1. FePtNi14 [Amm2], -2.25% biaxial strain in the (100) plane: HISS total magnetic moment per atom 0.9 μB/atom
2. CTe2 [Pbcn]: DFT-LDA V/N 31 Å^3/atom